Simulation summary

CsCl-type rhodium aluminide, +1.5% biaxial strain parallel to (001) / hybrid DFT (HSE06) / near-Fermi-level density of states (DOS, window half-width ≈ 0.2 eV) 0.186 states/eV per atom / mean magnitude of the group velocity on the Fermi surface 7.874 10⁵ m/s
AsTe (space group Fm-3m), uniaxial strain ∥ [001]: -1% / DFT (PBEsol) / near-Fermi-level density of states (DOS, window half-width ≈ 0.2 eV) 0.496 states/eV per atom / mean magnitude of the group velocity on the Fermi surface 15.65 10⁵ m/s / strain-induced change in total energy 1.100 meV/atom / σ (uniaxial, tension positive) -1.548 GPa
La2PtAs2 (space group P63/mmc), +3% biaxial strain in the (0001) plane, other dimensions held / DFT (PBEsol) / near-Fermi-level density of states (DOS, window half-width ≈ 0.2 eV) 0.116 states/eV per atom / strain-induced change in total energy 31.59 meV/atom / half-trace of the in-plane stress tensor (compression negative) 6.475 GPa
Al2Cu3CoHf2 (space group P3m1), uniaxial strain ∥ [11-20]: -0.8% / DFT (r2SCAN) / near-Fermi-level density of states (DOS, window half-width ≈ 0.2 eV) 0.480 states/eV per atom / strain-induced change in total energy 0.616 meV/atom / σ (uniaxial, tension positive) -1.703 GPa
Ca2Ir3Sn (space group R-3m) / rMS-RPBEl / near-Fermi-level density of states (DOS, window half-width ≈ 0.2 eV) 0.891 states/eV per atom
Y5C (space group R-3m), uniaxial strain ∥ [1-100]: -1.2% / DFT (r2SCAN) / near-Fermi-level density of states (DOS, window half-width ≈ 0.2 eV) 1.105 states/eV per atom / strain-induced change in total energy 1.048 meV/atom / σ (uniaxial, tension positive) -0.968 GPa
NiMnBaP2 (space group I-4m2), applied [001]–[100] shear of +3% / vdW-DF2 / near-Fermi-level density of states (DOS, window half-width ≈ 0.2 eV) 0.663 states/eV per atom / strain-induced change in total energy 2.003 meV/atom / shear stress component 1.071 GPa
Ni4Pt4RuFe (space group P4mm), +0.75% biaxial strain parallel to (110) / HSEsol / near-Fermi-level density of states (DOS, window half-width ≈ 0.2 eV) 0.421 states/eV per atom / spin polarization ratio near the Fermi energy -21.36 % / maximum spin magnetic moment on a single atom 3.412 μB
Al2PtFe (space group P4/mmm) / PBEsol+SOC / near-Fermi-level density of states (DOS, window half-width ≈ 0.2 eV) 0.255 states/eV per atom
SnZrSc6O2 (space group Cm) / hybrid DFT (HSE06) / near-Fermi-level density of states (DOS, window half-width ≈ 0.2 eV) 0.647 states/eV per atom
Ir3Co (space group Pm-3m) / HSE03 / near-Fermi-level density of states (DOS, window half-width ≈ 0.2 eV) 0.877 states/eV per atom / mean magnitude of the group velocity on the Fermi surface 5.751 10⁵ m/s
CoKSe2 (space group C2/c) / vdW-DF-C09 (remark: not the ground state) / near-Fermi-level density of states (DOS, window half-width ≈ 0.2 eV) 0.903 states/eV per atom / maximum spin magnetic moment on a single atom 0.679 μB
Zr2GeBiTe2 (space group P-4m2) / r2SCAN+D3(BJ) / near-Fermi-level density of states (DOS, window half-width ≈ 0.2 eV) 0.318 states/eV per atom
Sr2Hg3ZnGa4 (space group P-4m2) / WC / near-Fermi-level density of states (DOS, window half-width ≈ 0.2 eV) 0.328 states/eV per atom
WPbS2Se2 (space group C2/m) / HLE17 / near-Fermi-level density of states (DOS, window half-width ≈ 0.2 eV) 0.413 states/eV per atom
In5CoY (space group P4/mmm), uniaxial strain ∥ [001]: +2.4% / SCAN / near-Fermi-level density of states (DOS, window half-width ≈ 0.2 eV) 0.344 states/eV per atom
PdCo2CrN (space group P4/mmm) / DFT (LDA) / near-Fermi-level density of states (DOS, window half-width ≈ 0.2 eV) 1.505 states/eV per atom / spin polarization ratio near the Fermi energy -11.08 % / maximum spin magnetic moment on a single atom 1.167 μB
NbZr2Sb (space group P4/mmm) / BLYP / near-Fermi-level density of states (DOS, window half-width ≈ 0.2 eV) 0.636 states/eV per atom / mean magnitude of the group velocity on the Fermi surface 3.941 10⁵ m/s
TaMnSe3 (space group P2_1/m), under 2 GPa pressure / rVV10 / near-Fermi-level density of states (DOS, window half-width ≈ 0.2 eV) 0.515 states/eV per atom / maximum spin magnetic moment on a single atom 3.081 μB
Cu7Pt3 (space group Cm) / BEEF-vdW / near-Fermi-level density of states (DOS, window half-width ≈ 0.2 eV) 0.410 states/eV per atom
Ti2Sb2TeSe (space group Imm2), under 1.5 GPa pressure / TASK / near-Fermi-level density of states (DOS, window half-width ≈ 0.2 eV) 0.177 states/eV per atom
Pt2Mg (space group Fd-3m) / DFT (r2SCAN) / near-Fermi-level density of states (DOS, window half-width ≈ 0.2 eV) 0.640 states/eV per atom
Pu4As3P (space group Pm-3m), +1.5% biaxial strain parallel to (001) / LDA (VWN) / near-Fermi-level density of states (DOS, window half-width ≈ 0.2 eV) 3.929 states/eV per atom / spin polarization ratio near the Fermi energy 98.06 % / maximum spin magnetic moment on a single atom 4.729 μB
RuI3 (ruthenium(III) iodide) (space group P6_3/mcm) / DFT (LDA) / near-Fermi-level density of states (DOS, window half-width ≈ 0.2 eV) 0.962 states/eV per atom
D019 SnV3, -1.5% biaxial strain parallel to (0001) / DFT (PBEsol) / near-Fermi-level density of states (DOS, window half-width ≈ 0.2 eV) 1.409 states/eV per atom / strain-induced change in total energy 6.451 meV/atom / half-trace of the in-plane stress tensor (compression negative) -4.523 GPa
Au3Ta (space group P-6m2) / hybrid DFT (HSE06) / near-Fermi-level density of states (DOS, window half-width ≈ 0.2 eV) 0.332 states/eV per atom / mean magnitude of the group velocity on the Fermi surface 7.193 10⁵ m/s / VRH shear modulus G 41.26 GPa / polycrystalline Young's modulus (Hill) 113.8 GPa / elastic constant C11 212.9 GPa / elastic constant C12 134.8 GPa
BiNiAu6 (space group P4/mmm), with the lattice vectors of Pd6NiBi / DFT (LDA) / near-Fermi-level density of states (DOS, window half-width ≈ 0.2 eV) 0.355 states/eV per atom
Sc5HfLi4 (space group P4/mmm), on the lattice of Sc5HfCu4 / vdW-DF-cx / near-Fermi-level density of states (DOS, window half-width ≈ 0.2 eV) 1.313 states/eV per atom
Sc2CoO (space group R-3m), uniaxial strain ∥ [0001]: -1% / SOGGA / near-Fermi-level density of states (DOS, window half-width ≈ 0.2 eV) 0.663 states/eV per atom / mean magnitude of the group velocity on the Fermi surface 3.231 10⁵ m/s / strain-induced change in total energy 0.791 meV/atom / σ (uniaxial, tension positive) -2.105 GPa
AgNbHf (space group I4mm), with the lattice vectors of HfZrAg / MS-PBEl / near-Fermi-level density of states (DOS, window half-width ≈ 0.2 eV) 1.463 states/eV per atom / mean magnitude of the group velocity on the Fermi surface 2.384 10⁵ m/s
Pt2VS3Se3 (space group Cm), with the lattice vectors of SnPt2S3Se3 / DFT (LDA) / near-Fermi-level density of states (DOS, window half-width ≈ 0.2 eV) 0.563 states/eV per atom / spin polarization ratio near the Fermi energy 75.86 % / maximum spin magnetic moment on a single atom 1.433 μB
Nb2Ti2BiSb (space group I4mm), on the lattice of Hf2Ti2BiSb / DFT (PBEsol) / near-Fermi-level density of states (DOS, window half-width ≈ 0.2 eV) 0.903 states/eV per atom